* the transition state of the gas-phase reaction Al(CH3)3 + HOSiH2OSiH2OH → Al(OSiH2OSiH2OH)(CH3)2 + CH4, singlet path; path: proton relay through the neighboring OH; second reactant: a molecular model of a pair of neighbouring silanols; surface modeled: silica: ωB97X-D3(BJ) Al-O distance (forming bond) 1.89 Å, Al-O Mayer bond order (forming bond) 0.58, H-C distance (forming bond) 2.44 Å, H-C Mayer bond order (forming bond) 0.04, H-O distance (forming bond) 3.09 Å, H-O Mayer bond order (forming bond) 0.00
* non-crystalline In–Ga–Zn oxide with [In]:[Ga]:[Zn] = 1:1:2, Zn atom (bonded to 4 O; 3.58 Å from the defect) at an O vacancy (charge +2; the missing O was bonded to 1 In and 3 Zn; nearest metals Zn at 2.0 Å, Zn at 2.0 Å, Zn at 2.3 Å, In at 2.4 Å and In at 3.3 Å): LAK on r2SCAN geometries (remark: such values missed their lab check; a learned potential made the glass; includes a lasting rearrangement of the glass) quadrupole coupling C_Q of ⁶⁷Zn -31.9 MHz
* Si0.5Ge0.5(100)-(2×1), with one H on each dimer atom, band of the rock of CH3 bonded to N (the 2nd highest in wavenumber of 3 such; 3 modes per cell) at the reacting site after the step Si-H* + Hf(NMe2)4 → Si-Hf(NMe2)3* + HNMe2, 1.2 nm² cell: DFT (PBEsol) (remark: not checked against measurements; one random arrangement of the alloy; the product may have lower forms) infrared intensity (per cell, field normal to the surface) 4.1 km/mol
* F in place of one Cu atom in the top plane of the Cu(100) surface, F relaxes off the site: rev-vdW-DF2 height of F above the clean surface's top atoms 1.20 Å, displacement of F from the lattice site 2.34 Å, distance from F to the nearest Cu 2.07 Å, Bader charge of F -0.70 e, largest displacement of a host atom 0.12 Å